Crystal & Symmetry & System & Method & Remark & Result \\
\hline
the reaction CH3Cl* → CH3* + Cl* on Al-terminated NiAl(100) & - & - & r²SCAN+rVV10//rev-vdW-DF2 & not checked against measurements & energy of reaction with all species adsorbed separately -2.84 eV \\
cubic O$_3$Y$_2$ & #206 & Al–vacancy defect pair (AlY–VO), charge +1, spin 1/2, on the Y site with 6 O at a mean 2.28 Å, about C1 symmetry, nucleus: Y with 5 O at 2.20 to 2.34 Å, 4.1 Å from the atom with the most spin & PBEsol on HSE06 geometries & - & integrated spin magnetization in the atom's Voronoi volume 0.208 electrons \\
near-interface oxygen interstitial in a-Al$_2$O$_3$/ML-MoS$_2$ & - & 2.1 Å into amorphous Al$_2$O$_3$ from interface 1, bonded to 1 Al + 1 O at charge +2 and to 2 Al + 1 H at charge -2 & HSE06+D3(BJ) & one site in one model; one charge is only metastable; the glass itself may hold the carrier; its depth differs with its charge; this method missed its lab check & thermodynamic charge transition level ε(+1/0) relative to the valence band maximum of monolayer MoS$_2$ -0.17 eV; (+1/0) charge transition level relative to the monolayer MoS$_2$ CBM, measured downward 2.29 eV; +1/0 trap level above the valence band edge of amorphous Al$_2$O$_3$ 0.46 eV; thermodynamic transition level (+1/0), energy below the conduction band minimum of amorphous Al$_2$O$_3$ 4.98 eV \\
Si–O bond-breaking reaction in aqueous OH⁻ etching of strained SiO$_2$, modeled at Si(OH)$_2$-O in the ring cluster Si(OH)$_2$O(SiH$_2$O) & - & microsolvated by 3 additional waters, etchant at 1 mol L⁻¹, second alternative to the lowest-energy path found, associative mechanism & LC-ωPBE-D3(BJ)/SMD//B3LYP-D4 & this method missed its lab check & Gibbs free energy barrier at 25 °C (largest rise from the reactants or any preceding minimum) 42.3 kJ mol⁻¹ \\
B$_2$Nb & #191 & O$_{i}$ migration, in the (001) plane, along the fastest direction, H$_2$O and H$_2$ at 1 bar each, hypothetical dilute solid solution with no compound phases & RPBE + harmonic transition-state theory on rescaled r²SCAN geometries and vibrations & not checked against measurements; the real crystal is probably full of vacancies, unlike this ideal one & log₁₀ of the permeability Φ (atoms m⁻¹ s⁻¹) at 100 °C -50.8; log₁₀ of the permeability Φ (atoms m⁻¹ s⁻¹) at 400 °C -19.3; log₁₀ of the permeability Φ (atoms m⁻¹ s⁻¹) at 800 °C -4.5 \\
beta-Ga2O3 & C2/m & Hf on Ga's site next to a vacancy of Ga, charge -1, spin 1/2, on the Ga site with 4 O at a mean 1.84 Å and the Ga site with 4 O at a mean 1.84 Å, about Cs symmetry, nucleus: Ga with 4 O at 1.83 to 1.86 Å, 4.28 Å from the atom with the most spin & r²SCAN on HSE06 geometries & this charge is never the stable one & ⁶⁹Ga quadrupole coupling constant 15.0 MHz; integrated spin magnetization in the atom's Voronoi volume 0.000 electrons \\
In-Ga-Zn oxide (amorphous, 2:3:1 metal atomic ratio) & - & O atom (bonded to 2 In, 1 Ga and 1 Zn at 1.85 to 2.36 Å), defect-free quenched configuration #3 & r²SCAN with semicore states & such values missed their lab check; a learned potential made the glass & ¹⁷O C_Q 4.05 MHz \\
amorphous In-Ga-Zn oxide (In:Ga:Zn = 2:1:3) & - & In atom (neighbours O at 2.11, 2.13, 2.18, 2.22, 2.27 and 2.36 Å; nearest metal In at 3.07 Å; 4.39 Å from the defect) at an O vacancy with one H 2.1 Å away (charge 0; as H on metal; the missing O was bonded to 2 In, 1 Ga and 1 Zn; the metals nearest to the vacant site are In at 1.7 Å, In at 1.8 Å, Ga at 2.5 Å, Zn at 2.6 Å and Zn at 3.2 Å) & LAK on r²SCAN geometries & not checked against measurements; a learned potential made the glass; the isotropic part lacks core polarization; this form is never the stable one in HSE06 & isotropic hyperfine constant A$_{iso}$ of ¹¹⁵In -28.5 MHz; ¹¹⁵In HFCC (smallest-magnitude principal component) -27.6 MHz; principal value of A(¹¹⁵In) with the second-largest magnitude -28.6 MHz; ¹¹⁵In A-tensor principal value (largest by absolute value) -29.1 MHz \\
adsorbate-free W(110) & - & Se atom (bonded to 4 W of the surface) of reacted H2Se (split into Se (on W) and 2 × H (on W)), θ = 0.88 nm⁻² & PBEsol ΔSCF on r²SCAN+rVV10 geometries & not checked against measurements; other products may be lower & Se 3d5/2 BE shift from Se with 2 bonded H neighbors in H$_2$Se vapor (WF of the adsorbate-free surface added) -3.03 eV \\
aqueous cleavage of the Si-C bond of SiF$_3$-CH$_2$Cl (a cluster model of a low-k film, as made or after a plasma) by water & - & pure water, 3 explicit water molecules added, via the associative pathway & DLPNO-CCSD(T)/CBS//B3LYP-D4 plus ωB97M-V/SMD solvation & this method missed its lab check; the change with temperature is unreliable & log10 of the reaction rate per bond in 1/s from the Eyring equation for pure water at 80 °C -10.5; log10 of the reaction rate per bond in 1/s from the Eyring equation for pure water at 160 °C -7.7 \\
gaseous Re(HCOO)F5 & - & - & ωB97M-V//ωB97X-D3(BJ) & - & ground-state multiplicity 2 \\
diamond cubic Si & Fd-3m & Zn on Si's site next to interstitial Cr, net spin 3 μB at charge +1 and 4 μB at charge 0 & r2SCAN & from an extrapolated curve; such barriers missed their lab check, and real ones can be far lower & classical barrier to electron trapping by the defect in charge state +1, from configuration-coordinate curves 0.82 eV; classical hole capture barrier at charge 0 from the configuration coordinate diagram 0.23 eV \\
the aqueous cleavage of the Si-N bond of Si(NH2)3-NH2 (a cluster model of silicon nitride) by HF2⁻ & - & 6 further explicit waters, etchant at 1 mol/L, associative path & ωB97M-V/SMD//B3LYP-D4 & this method missed its lab check & G(reactant complex) − G(separated reactants) at 25 °C 0.7 kJ mol⁻¹; relative Gibbs energy of TS1 (Si-F formation, 25 °C, separated reactants taken as zero) 20.3 kJ mol⁻¹; G(adduct intermediate) − G(separated reactants) at 25 °C -33.2 kJ mol⁻¹; Gibbs free energy of TS2 (Si–N bond cleavage) relative to the separated reactants at 25 °C -10.5 kJ mol⁻¹; free energy of the product complex with respect to the isolated reactants at 25 °C -47.9 kJ mol⁻¹ \\
C vacancy near the nitrided SiO$_2$/4H-SiC interfaces on both polar faces & - & 3.2 Å into the 4H-SiC from interface 2, the C face, (000-1), of 4H-SiC against nitrided SiO2, at a site bonded to 4 Si & HSE06 & one site in one model; involves a charge that breaks a bond of the interface's own; this method missed its lab check & A$_{iso}$(29Si) of the atom with the highest spin population, q = -1 -443.0 MHz \\
MgZn7Se8 & F-43m & Cr on Zn's site, an ordered alloy, on the 4b site with 4 Se neighbours at a mean 2.47 Å & DD-RSH-CAM & this method missed its lab check on levels & luminescence band width at 300 K for capture of an electron by the defect with charge +1 0.37 eV \\
OH-terminated α-cristobalite SiO$_2$(101), 4.9 single SiOH/nm² & - & reaction O-Ga(NMe2)2* + H → O-Ga(NMe2)* + HNMe2 (ligand's removal by a hydrogen atom; following O-H* + Ga(NMe2)3 → O-Ga(NMe2)2* + HNMe2; the grafted Ga is bonded to one O and one OH of the surface), 1.63 nm² surface cell & r²SCAN+rVV10 & the saddle may be that of another motion & ΔE$_{ZPE}$ of the intrinsic activation barrier (adsorbed state → TS) 0.00 eV; ΔZPE of the transition state relative to the separated reactants 0.03 eV \\